C15 NbCr2 (space group Fd-3m), neutral Nb-on-Cr antisite, Cr-rich limit, 24-atom supercell | PET-OMat-S (machine-learned potential) | E_f: 0.87 eV
Sr4PdPb (space group Pmn21), (100) surface plane, 10.7 Å thin film | r2SCAN | theoretical band gap E_g: 0.00 eV